| Crystal | Space group | System | Method | Remark | Result | expt. |
|---|---|---|---|---|---|---|
| B3InN4 | P-43m | - | PBE | - | ε(0) 14.4 | - |
| LaSi4Zr3 | Pm | -1.5% (001) biaxial strain | PBEsol | - | DOS near E_F (about ±0.2 eV) 0.440 states/eV per atom | - |
| CSi | P3m1 | +1.5% (10-10) biaxial strain | r2SCAN | - | m_h* (harmonic average over directions) 0.558 m0 | unstrained CSi (6H, P63mc): hole mass 1 m_e (single overall value) |
| BeHgS8Zn6 | P3m1 | - | PET-MAD-S 1.6 (machine-learned potential) | without LO-TO splitting | top zone-centre optical mode 612 1/cm | - |